First-principles data

tetragonal BaYSe2F (P4/mmm, #123), -2% biaxial strain parallel to (001); GW (G₀W₀@r2SCAN); calculated Eg^dir: 3.331 eV
BaSr3Cl4Br4 (I4mm); DD-r2SCANH; calculated band gap: 7.0 eV
orthorhombic VZn5 (Cmmm, #65); HSE06; density of states N(E) averaged over approximately EF ± 0.2 eV: 0.293 states/eV per atom; Hill-averaged shear modulus GH: 56.84 GPa; Young's modulus (Voigt–Reuss–Hill average): 143.7 GPa; ν_VRH: 0.264; longitudinal wave velocity of the polycrystalline aggregate: 4.912 km s⁻¹; vt (polycrystal): 2.782 km s⁻¹
monoclinic MgGa2Se2Te2 (C2, #5); r²SCAN; static dielectric constant ε0: 10
AlSe (Pnnm); PBEsol; static dielectric constant ε0: 10
ScAlPAs (R3m); PBEsol (remark: without LO-TO splitting); top zone-centre optical mode: 415 cm-1
tetragonal YPdAuAg (I-4m2, #119); r²SCAN; basal-plane ρλ: 13.40 10⁻¹⁶ Ω m²; c-axis resistivity–mean free path product: 16.52 10⁻¹⁶ Ω m²
monoclinic K2MgGeSe2S2 (C2, #5); rev-vdW-DF2; alloy formation enthalpy from the I-42m parent compounds K2MgGeSe4 and K2MgGeS4: 6.057 meV per atom